Calculated properties

At the rev-vdW-DF2 level, atomic Si adsorbed on Si-terminated NbSi2(10-12) precovered with 3.9 N per nm² (A = 1.53 nm²) (remark: the surface itself rearranges; the layer rearranges into a lower form than its reference; the search may have missed a lower arrangement of the layer) shows a Bader net charge Q$_{ads}$ of -0.03 e, a work function change upon adsorption, ΔΦ of -0.05 eV and a maximum harmonic vibrational wavenumber of the adsorbate of 303 cm⁻¹.
According to r2SCAN, interstitial C near the interface of SiO2 on the polar faces of 4H-SiC (model 3) (5.0 Å into the amorphous SiO2 from interface 2, the C face, (000-1), of 4H-SiC against SiO2, bonded to 1 O + 1 Si at charge +2, bonded to 1 O + 2 Si at charge -2, Fermi level at the VBM of 4H-SiC, against graphite) (remark: one site in one model; includes a wider rearrangement of the stack; not converged with the cell's size; not checked against measurements) has a formation energy of the defect with charge q = +2 of 4.61 eV.
At the r²SCAN with a full core hole level, an O atom (neighbours Ga at 1.82 Å (which has 4 O), Zn at 1.90 Å (3 O), Zn at 1.95 Å (4 O); 3.13 Å from the defect) at an O vacancy (charge 0; the missing O was bonded to 3 Zn; nearest metals Zn at 1.6 Å, Zn at 1.7 Å, Zn at 2.1 Å, Zn at 3.0 Å and Zn at 3.0 Å) in amorphous oxide with a metal composition of In:Ga:Zn = 1:1:4 (remark: such values missed their lab check; a learned potential made the glass) shows an O K-edge XANES onset shift (same atom, with defect minus without) of -0.33 eV and an O K-edge XANES centroid shift (same atom, with defect minus without) of 0.20 eV.
According to PBEsol ΔSCF on HSE06 geometries, an N atom (bonded to 1 Si at 1.77 Å and 3 Ga at 1.98 to 2.04 Å; bonded to the added Si; 1.4 Å into the GaN from the interface at the Ga face (0001) of GaN) at a Ga dangling bond (backed by three N) with Si in place of the Ga (charge +1; spin moment 1 μB; 0.8 Å into the GaN from the interface at the Ga face (0001) of GaN) in a stack of SiO2 on the polar faces of GaN (remark: atoms' shifts narrowly missed their lab check; one small model of the interface) has a ΔE$_{B}$^initial(N 1s) vs. the same atom without the defect of 0.97 eV and a N 1s chemical shift due to final-state effects, relative to the same atom in the defect-free system of -0.01 eV.
At the HSE06-D3(BJ)//r²SCAN+rVV10 with a CCSD(T) cluster correction level, the etch step (*O)SiF3 + CHF3(g) → *OCHF2 + SiF4(g) (CHF3 breaking the last Si-O back bond; once the site has reacted with 2 HF) on amorphous SiO$_{2}$ with a surface F coverage of 4.1 nm⁻² (Si center with bond distances of 1.56, 1.57 and 1.57 Å to F and 1.60 Å to O before reaction, 1.60 Å bond cleaved, 1.45 nm² simulation cell) (remark: r2SCAN+rVV10 missed its lab check on barriers; a lower path may exist; one patch of a glass that a learned potential made; one site of one small amorphous model; the surface is metastable, as it has a lower form) shows an activation energy from the adsorbed state of 3.37 eV, a barrier height relative to the separated reactants of 3.12 eV, a backward activation energy E$_{a}$,b (adsorbed products as reference) of 3.29 eV and a maximum energy increase from any state to any later state along the reaction path, counting desorption of 3.37 eV.
At the optB88-vdW//rev-vdW-DF2 level, Ru(acac)2(CO)2 adsorbed on Ru(10-15) precovered with 5.9 CO per nm² (1.69 nm² cell, acac: acetylacetonate) (remark: the same calculation in rev-vdW-DF2 missed its lab check on clean surfaces) shows a chemisorption or physisorption energy (negative if bound) of -2.85 eV.
At the r²SCAN+rVV10 level, the etch step (*N)2(*NH)Si(OH) + H2O(g) + H2O(g) → (*N)2Si(OH)2···*NH2 + H2O(g) (H2O adding across the Si-N back bond (to *NH), with a second H2O as the proton's relay) on OH/NH-terminated β-Si$_{3}$N$_{4}$(0001) (6.0 OH/nm², 6.0 NH/nm²) (in-plane cell area of 1.50 nm²) (remark: the surface is metastable, as it has a lower form) shows a newly formed Si–O bond distance in the product state of 1.75 Å and a newly formed N–H bond distance in the product state of 1.03 Å.
According to ωB97M-V/SMD//B3LYP-D4 with 12 explicit outer waters plus a DLPNO-CCSD(T) correction found without them, the formation of [WO$_{3}$(C$_{2}$H$_{4}$NO$_{2}$)(C$_{2}$H$_{5}$NO$_{2}$)]⁻ and H$_{2}$O from [WO$_{2}$(C$_{2}$H$_{4}$NO$_{2}$)(OH)$_{2}$]⁻ and C$_{2}$H$_{5}$NO$_{2}$ in aqueous media (ligand, in any protonation state: glycinate) (remark: not checked against measurements, and ωB97M-V/SMD's mean absolute error on binding constants is 2.5 log units) has a log K at 25 °C of 0.9.
According to HSE06-D3(BJ)//r²SCAN+rVV10, the etch reaction MnCl2(s) + CH3OH(g) → MnCl(OCH3)(g) + HCl(g) of MnCl$_{2}$ (bulk) (space group R-3m) (remark: only r2SCAN+rVV10 has a lab check's verdict) has an overall ΔE per removed atom of 3.32 eV.
According to PBEsol ΔSCF on r²SCAN+rVV10 geometries, an N atom (in a molecule with no bond to the surface; bonded to 2 H and C; accepting an H bond from O, donating an H bond to O) of intact adsorbed BuNH2 on Si(100)-(2×1), with one OH and one H on each dimer, and every OH on the same side of the row (coverage 0.85 per nm²) (remark: not checked against measurements; the surface is metastable, as it has a lower form) has a core-level N 1s binding-energy shift (relative to N bonded to 2 H and C in gaseous BuNH2) of -1.17 eV.
At the rev-vdW-DF2 level, the reaction Ni(CH2CHCH2)(Cp)* → Ni(CH2CHCH2)* + (Cp)* on Ni/Si-terminated NiSi(111) precovered with 7.8 Ni per nm² (A = 1.16 nm²) (remark: this method missed its lab check on clean surfaces' barriers; only an estimate, as no saddle converged) shows an apparent activation energy relative to the gas-phase reactant of -3.60 eV.
At the PBEsol level, the band of the O-H stretch of hydrogen-bonded OH bonded to two Al (the higher in wavenumber of 2 such; one mode per cell) at the reacting site after the step O-H* + HfCl4 → O-HfCl3* + HCl on a-Al$_{2}$O$_{3}$ (7.2 OH/nm²) (simulation cell of 1.1 nm²) (remark: not checked against measurements; one small patch, and a learned potential made the glass; other bonds also changed, which the equation doesn't show; the product may have lower forms) shows an infrared intensity per cell for polarization perpendicular to the surface of 84 km/mol.
At the ωB97M-V/SMD//B3LYP-D4 level, Si-O bond breaking by H$_{3}$PO$_{4}$(aq) plus H$_{3}$O⁺(aq) in SiO$_{2}$ modeled as a Si(OH)$_{3}$-OSiH$_{3}$ cluster (with 3 extra waters treated explicitly, 1 mol L⁻¹ preassembled etchant, via an associative path other than the lowest path identified) (remark: this method missed its lab check) shows a Gibbs energy of activation at 25 °C taken as the largest increase from the reactants or any preceding minimum of 80.2 kJ/mol.
According to r²SCAN+rVV10, HF/hydroxylated Y$_{2}$O$_{3}$(111) (bixbyite, 1.0 HF per nm² adsorbed on a surface with 3.1 bridging OH per nm²) (cell area 1.94 nm²) (remark: a rebuilt layer, which a real surface needn't reach) has a total number of ruptured back bonds in the cell of 2.
According to r²SCAN+rVV10, a shorted capacitor of wurtzite Al0.67Sc0.33N (0001) between Mo(110) electrodes (8 cation planes thick, ordered alloy with zigzag chains of the rarer cation, bcc Mo strained to fit the film, abrupt single-domain model, with Al in place of the metal of the electrode's first plane at its top interface, polarized toward the top interface) (remark: not checked against measurements; an electrode reconstructed) has a P$_{⊥}$(mid-film)/P$_{⊥}$(bulk) of 102 %.
At the DD-PBE0 level, the F_O defect in a-Ga-Zn-O (Ga/Zn = 1/1) (for E$_{F}$ at the conduction band minimum and ½F$_{2}$ and ½O$_{2}$ reservoirs, at the oxygen site formerly bound to gallium at 1.86 and 1.87 Å and zinc at 1.93 Å) (remark: a learned potential made the glass; not checked against measurements; one site in one model) shows a formation energy at charge +1 of -0.09 eV.
According to rev-vdW-DF2//r²SCAN+rVV10, the etch step F(g) → F (on its neighbour Si), with none of the surface's bonds parted, though Ge-Si is stretched to 3.0 Å (the first reaction of F• near the Si-Si back bond of (*GeF)(*Si)2SiF) on Si0.5Ge0.5(100)-(2×1), with one F on each dimer atom (near the site: one Si atom starts bonded to Si at 2.35, Ge at 2.39, Ge at 2.40, Ge at 2.40 Å, 1.22 nm² cell) (remark: not checked against measurements; its electronic state is in doubt; one random arrangement of the alloy) has a reaction energy with the separated reactants as the zero of energy of -3.97 eV.
At the HSE06 on r²SCAN geometries level, an O atom (bonded to 4 Zn; 3.02 Å from the defect) at two interstitial H from a split H2 (charge 0; as one H on metal and a hydroxyl; the metals nearest to either H are Zn at 1.6 Å, Zn at 1.7 Å, In at 2.6 Å, Zn at 2.6 Å and In at 2.6 Å) in amorphous ternary oxide containing indium and zinc in a mole ratio of 2 to 1 (remark: such values missed their lab check; a learned potential made the glass) shows a ¹⁷O QCC (C_Q) of 1.14 MHz.
According to PBEsol, Ti randomly substituted for Al in titanium trialuminide (space group I4/mmm, tetragonal) (D0_22, concentration 6.2/100 of all sites, i.e. 8% of the Al sublattice, initialized ferromagnetically) (remark: relaxed without spin) has an approximate percentage of the projected density of states at E$_{F}$ on Ti atoms of 93 % and an approximate percentage of the projected density of states at E$_{F}$ on Al atoms of 7 %.
At the HISS level, near-interface H interstitial in HfO$_{2}$/Ge(001) (0.2 Å into the amorphous HfO2 from interface 1, the upper (001) face of Ge against HfO2, bonded to 1 O at charge +1, bonded to 1 O at charge -1) (remark: one site in one model; includes a wider rearrangement of the stack; the H stays a proton, with its electrons on the stack's own atoms; not converged with the cell's size; the same calculation in HSE06 missed its lab check) shows a spacing of the (q/q−1) and (q+1/q) charge transition levels, U_eff = ε(q/q−1) − ε(q+1/q), at q = 0 of -0.63 eV.
According to r²SCAN with HSE06 band edges, Au at the Zn position in zinc blende ZnS (chemical potentials referenced to the elemental phases) (remark: not checked against measurements) has a formation energy (E$_{F}$ = E$_{g}$/2) of 2.68 eV and an energetically most favorable charge state, Fermi level halfway between VBM and CBM of -1 e.
At the PBEsol ΔSCF on r²SCAN+rVV10 geometries level, a C atom (bonded to 3 H and Ga; one of 3 alike) of intact adsorbed GaMe3 on hydroxylated MgO(111) surface with 13.1 bridging OH groups per nm² (surface coverage 1.09 nm⁻²) (remark: its lab check passed, but had no case like this) shows a binding energy E$_{b}$ of the carbon 1s level with respect to the vacuum level of the surface without adsorbates (calibrated to one measured line) of 286.93 eV.
According to r²SCAN+rVV10 with HSE06 band edges, Sc at the As position in monoclinic arsenic selenide (Wyckoff position 4e, coordinated by 3 Se at 2.42 Å on average) (remark: a further charge may be stable) has a lowest stable net charge of -1 e.
At the r²SCAN+rVV10//rev-vdW-DF2 level, the reaction Rh(acac)(cod)* → Rh(cod)* + acac* on Rh(111) precovered with 11.4 Al per nm² (1.57 nm² cell, acac: acetylacetonate, cod: 1,5-cyclooctadiene) (remark: the same calculation in rev-vdW-DF2 missed its lab check on clean surfaces' barriers; the layer has a lower arrangement that the search missed; the search may have missed a lower arrangement of the layer; the slab's lower magnetic state isn't used) shows an apparent activation energy relative to the gas-phase reactant of -4.41 eV.